Calculations on trigonal Mg₂TeSe [P3m1] with r2SCAN and r2SCAN+rVV10 yield a refractive index for light polarized perpendicular to the c axis of 2.152 and a refractive index for light polarized along the c axis of 2.176.
Calculations on orthorhombic Ca₂MgWN₄ [Pmn2₁] with r²SCAN yield a refractive index for polarisation parallel to the a-axis of 2.184, an index of refraction for b-polarized light of 2.133 and a refractive index for light polarized along the c axis of 2.170.
With r²SCAN, we obtain for CaMgTi2O6 [R3] a refractive index for light polarized perpendicular to the c axis of 2.184 and a refractive index for light polarized along the c axis of 1.925.
With r²SCAN, we obtain for tetragonal AgGaSnSe₄ [I4̄] a refractive index for light polarized perpendicular to the c axis of 2.762 and a refractive index for light polarized along the c axis of 2.781.
With r²SCAN, we obtain for orthorhombic BaSi₆ON₈ [Imm2] a refractive index for polarisation parallel to the a-axis of 1.986, an index of refraction for b-polarized light of 1.992 and a refractive index for light polarized along the c axis of 2.001.
Calculations on tetragonal Be₂TeSe [P4̄m2] with r²SCAN yield a refractive index for light polarized perpendicular to the c axis of 2.508 and a refractive index for light polarized along the c axis of 2.505.
With r2SCAN and r2SCAN+rVV10, we obtain for monoclinic NbOBr₂ (niobium oxide dibromide) [C2] a refractive index for light polarized at θ = 75° from z and φ = 0° from x of 2.045, an index of refraction for b-polarized light of 2.303 and a refractive index for light polarized along the c axis of 2.607.
With r²SCAN, we obtain for trigonal NaDy(SO₄)₂·H₂O [P3₁21] a refractive index for light polarized perpendicular to the c axis of 1.581 and a refractive index for light polarized along the c axis of 1.636.
Calculations on tetragonal MgHgSi₂As₄ [I4̄] with r²SCAN yield a refractive index for light polarized perpendicular to the c axis of 3.419 and a refractive index for light polarized along the c axis of 3.350.
With r²SCAN, we obtain for tetragonal Ag₃AsS₄ (silver thioarsenate) [I4̄2m] a refractive index for light polarized perpendicular to the c axis of 2.816 and a refractive index for light polarized along the c axis of 2.869.
With r²SCAN, we obtain for rhombohedral ZnGa₄As₄S [R3m] a refractive index for light polarized perpendicular to the c axis of 3.206 and a refractive index for light polarized along the c axis of 3.111.
With r²SCAN, we obtain for γ-Sr₂GeSe₄ a refractive index for polarisation parallel to the a-axis of 2.349, an index of refraction for b-polarized light of 2.313 and a refractive index for light polarized along the c axis of 2.393.
With r²SCAN, we obtain for trigonal CaSiTeO₆ [P312] a refractive index for light polarized perpendicular to the c axis of 1.845 and a refractive index for light polarized along the c axis of 1.690.
With r²SCAN, we obtain for orthorhombic ZnAlON [Pmc2₁] a refractive index for polarisation parallel to the a-axis of 1.999, an index of refraction for b-polarized light of 2.052 and a refractive index for light polarized along the c axis of 2.074.
With r2SCAN and r2SCAN+rVV10, we obtain for Ag2TeSe2S [Cc] a refractive index for light polarized at θ = 17° from z and φ = 0° from x of 3.506, an index of refraction for b-polarized light of 3.713 and a refractive index for light polarized at θ = 73° from z and φ = 180° from x of 3.750.
With r²SCAN, we obtain for chalcopyrite MgGeSb₂ a refractive index for light polarized perpendicular to the c axis of 3.552 and a refractive index for light polarized along the c axis of 3.716.
With r2SCAN and r2SCAN+rVV10, we obtain for orthorhombic SnGeS₂ [Pmn2₁] a refractive index for polarisation parallel to the a-axis of 3.560, an index of refraction for b-polarized light of 3.480 and a refractive index for light polarized along the c axis of 3.331.
With r²SCAN, we obtain for CsPb(CO3)F [P-6m2] a refractive index for light polarized perpendicular to the c axis of 1.822 and a refractive index for light polarized along the c axis of 1.684.
With r²SCAN, we obtain for orthorhombic ZrP₂S₆ [Fdd2] a refractive index for polarisation parallel to the a-axis of 2.017, an index of refraction for b-polarized light of 2.202 and a refractive index for light polarized along the c axis of 2.436.
Calculations on rhombohedral Sc₂Zr₅O₁₃ [R3] with r²SCAN yield a refractive index for light polarized perpendicular to the c axis of 2.211 and a refractive index for light polarized along the c axis of 2.202.
Calculations on Sr3Ga3Ge2TaO14 [P321] with r²SCAN yield a refractive index for light polarized perpendicular to the c axis of 1.815 and a refractive index for light polarized along the c axis of 1.877.
With r²SCAN, we obtain for monoclinic KNdGeS₄ [P2₁] a refractive index for light polarized at θ = 3° from z and φ = 0° from x of 1.962, an index of refraction for b-polarized light of 2.192 and a refractive index for light polarized at θ = 87° from z and φ = 180° from x of 2.248.
With r²SCAN, we obtain for tetragonal Al₂AsP [I4̄2d] a refractive index for light polarized perpendicular to the c axis of 2.789 and a refractive index for light polarized along the c axis of 2.788.
With r²SCAN, we obtain for orthorhombic Cs₂Al₂Si₃O₁₀ [Fdd2] a refractive index for polarisation parallel to the a-axis of 1.542, an index of refraction for b-polarized light of 1.543 and a refractive index for light polarized along the c axis of 1.560.